DFT results

PBE run on Ga2AlInO6 (R3) (remark: doubtful: it includes the strain energy of another functional's geometry) finished: energy of mixing from GaAlO3 and GaInO3 in the R-3 structure = 29.72 meV/atom